Computed values

Within r2SCAN meta-GGA, Sc$_2$TiZn$_3$ (space group P4/mmm, No. 123) is found to have a Ti–Zn nearest-neighbor distance of 2.75 Å and a Sc–Zn nearest-neighbor distance of 2.87 Å.
C9H19B10N (space group P-1) was studied in r²SCAN+rVV10, where its H–N nearest-neighbor distance equals 1.02 Å, its C–H nearest-neighbor distance equals 1.08 Å, its H–B nearest-neighbor distance equals 1.18 Å and its minimum C–C interatomic distance equals 1.39 Å.
Na3La2HoSe6 (space group C2/m) was studied in r²SCAN+rVV10, where its Ho–Se nearest-neighbor distance equals 2.87 Å, its La–Se nearest-neighbor distance equals 2.99 Å and its Na–Se nearest-neighbor distance equals 3.00 Å.
Within r2SCAN meta-GGA, VO(PO$_4$) (space group P2$_1$/c, No. 14) is found to have a P–O nearest-neighbor distance of 1.52 Å and a V–O nearest-neighbor distance of 1.57 Å.
Within r2SCAN meta-GGA, Ca$_2$Cu$_3$Ga$_5$ (space group Ibam, No. 72) is found to have a Cu–Ga nearest-neighbor distance of 2.41 Å and a Ca–Ga nearest-neighbor distance of 3.06 Å.
FeNi$_2$ (space group Cm, No. 8) was studied in r2SCAN meta-GGA, where its Fe–Ni nearest-neighbor distance equals 2.46 Å and its minimum Ni–Ni interatomic distance equals 2.46 Å.
Within r2SCAN meta-GGA, BaRh(PO$_4$)$_2$ (space group C2/m, No. 12) is found to have a P–O nearest-neighbor distance of 1.51 Å, a Rh–O nearest-neighbor distance of 1.95 Å and a Ba–O nearest-neighbor distance of 2.78 Å.
Within r2SCAN meta-GGA, NdCu6O8Cl (space group Fm-3m) is found to have a Cu–O nearest-neighbor distance of 1.92 Å, a Nd–O nearest-neighbor distance of 2.37 Å and a Cu–Cl nearest-neighbor distance of 3.28 Å.